Simulation summary

Within r2SCAN, MgPd2 (Pnma) is found to have a B_0 of 128 GPa.
Within r2SCAN, Y3MnGaS7 (P6_3) is found to have a B_0 of 62 GPa.
NbMnB2 (Pnma) was studied in r2SCAN, where its B_0 equals 254 GPa.
Zr2Pd4Au3 (C2/m) was studied in r2SCAN, where its B_0 equals 172 GPa.
Sr2Ru2Ge2C (C2/m) was studied in r2SCAN, where its B_0 equals 65 GPa.
Within r2SCAN, ordered Mg0.125Zn0.875Se (F-43m) is found to have a B_0 of 63 GPa.
Zr2CuZn6 (P-3m1) was studied in r2SCAN, where its B_0 equals 113 GPa.
Within r2SCAN+U, HfV2O6 (C2/m) is found to have a B_0 of 77 GPa.
Within r2SCAN, Mn2WSi (P4/mmm) is found to have a B_0 of 292 GPa.
Within r2SCAN, PdGeF6 (R-3) is found to have a B_0 of 36 GPa.
Ag3InF8 (P1) was studied in r2SCAN, where its B_0 equals 33 GPa.
Within r2SCAN, Mg2Cu3Al2 (R-3m) is found to have a B_0 of 85 GPa.
SrPd3Ga2 (P6/mmm) was studied in r2SCAN, where its B_0 equals 111 GPa.
Within r2SCAN, NiZnSn (F-43m) is found to have a B_0 of 109 GPa.
Within r2SCAN, Y2NiIrB2N2 (P-4m2) is found to have a B_0 of 210 GPa.
Ir2In5 (C2/c) was studied in r2SCAN, where its B_0 equals 104 GPa.
Within r2SCAN, Dy3Pt2Ga9 (Immm) is found to have a B_0 of 101 GPa.
Within r2SCAN, CeY3S6 (P2_1/m) is found to have a B_0 of 74 GPa.
Sr2CuSi2O7 (P-421m) was studied in r2SCAN, where its B_0 equals 96 GPa.
InRuF6 (R-3) was studied in r2SCAN, where its B_0 equals 34 GPa.
Within r2SCAN, BaNbAsO6 (P312) is found to have a B_0 of 104 GPa.
Sr2Ni3Zn2 (C2/m) was studied in r2SCAN, where its B_0 equals 57 GPa.
Mg9GaSn2 (P4/mmm) was studied in r2SCAN, where its B_0 equals 47 GPa.
CoNi3Al4 (P4/mmm) was studied in r2SCAN, where its B_0 equals 177 GPa.
MoNi6Cu (P4/mmm) was studied in r2SCAN, where its B_0 equals 229 GPa.
antiperovskite manganese nickel nitride (Pm-3m) was studied in r2SCAN, where its B_0 equals 137 GPa.
Within r2SCAN, Ni2Cu2Ga (C2/m) is found to have a B_0 of 181 GPa.
Within r2SCAN, Ti3Pd4P4 (Pm) is found to have a B_0 of 156 GPa.
Within r2SCAN, Sc6C2AsS3 (C2/m) is found to have a B_0 of 114 GPa.
Within r2SCAN+rVV10, InSn4Te5 (Immm) is found to have a B_0 of 46 GPa.
La2Au3Zn4In (P-4m2) was studied in r2SCAN, where its B_0 equals 89 GPa.
Within r2SCAN, NbVFe4 (F-43m) is found to have a B_0 of 142 GPa.